When PbSi3C3Sn (Pm) (+2% biaxial strain in the (001) plane) is calculated with r2SCAN+rVV10, the electronic DOS in a window of about ±0.2 eV centered on the Fermi energy is 0.286 states/eV per atom, the strain-induced change in total energy is 8.775 meV/atom and the average in-plane stress (tensile positive) is 4.403 GPa. We ran r2SCAN+SOC on BiCu<sub>3</sub>S<sub>4</sub> (No. 121) and found that its electronic DOS in a window of about ±0.2 eV centered on the Fermi energy is 0.609 states/eV per atom. When NbPtAl2 (P4/mmm) is calculated with SCAN (remark: doubtful: it relaxed to a cell whose proportions differ from the given one's by over 8%), the electronic DOS in a window of about ±0.2 eV centered on the Fermi energy is 0.410 states/eV per atom and the average Fermi velocity is 5.618 10⁵ m/s. When AlZr<sub>2</sub> (No. 140) is calculated with v2-sregTM, the electronic DOS in a window of about ±0.2 eV centered on the Fermi energy is 1.143 states/eV per atom. We ran DFT (r2SCAN) on Pd<sub>2</sub>TaHf<sub>3</sub> (No. 99) and found that its electronic DOS in a window of about ±0.2 eV centered on the Fermi energy is 0.596 states/eV per atom, its Drude plasma energy ħω_p averaged over directions is 3.655 eV, its in-plane Drude plasma frequency is 3.959 eV, its bare c-axis plasma frequency ω<sub>p</sub>,c is 2.957 eV, its product of resistivity and electron mean free path, averaged over directions is 18.66 10⁻¹⁶ Ω m² and its ρλ figure of merit for basal-plane transport is 17.05 10⁻¹⁶ Ω m². We ran DFT (r2SCAN) on MoIr5 (Cmmm) and found that its electronic DOS in a window of about ±0.2 eV centered on the Fermi energy is 0.673 states/eV per atom. When AuIn2 (I4/mcm) is calculated with DFT (r2SCAN), the electronic DOS in a window of about ±0.2 eV centered on the Fermi energy is 0.345 states/eV per atom. We ran HISS on RhYC<sub>2</sub> (No. 38) and found that its electronic DOS in a window of about ±0.2 eV centered on the Fermi energy is 0.121 states/eV per atom. When Sc2InS (R-3m) is calculated with SOGGA, the electronic DOS in a window of about ±0.2 eV centered on the Fermi energy is 0.472 states/eV per atom and the average Fermi velocity is 4.383 10⁵ m/s. We ran GAM on Ni<sub>2</sub>TiGe (No. 194) and found that its electronic DOS in a window of about ±0.2 eV centered on the Fermi energy is 0.693 states/eV per atom. We ran MS-B86bl on AgRb<sub>2</sub>Br<sub>3</sub>Cl (No. 38) and found that its electronic DOS in a window of about ±0.2 eV centered on the Fermi energy is 0.512 states/eV per atom. We ran DFT-PBEsol on Al<sub>2</sub>Fe<sub>2</sub>La<sub>2</sub>C (No. 12) (ε<sub>biax</sub> = +0.8% in the (001) plane) and found that its electronic DOS in a window of about ±0.2 eV centered on the Fermi energy is 0.750 states/eV per atom, its strain-induced change in total energy is 1.101 meV/atom and its average in-plane stress (tensile positive) is 1.212 GPa.